Computed values

Cl diffusion along the Mo Σ13(510)[001] symmetric tilt GB (bcc); RPBE (remark: the same calculation in r2SCAN missed its lab check); Cl interstitial(cy) migration barrier along [001] 1.00 eV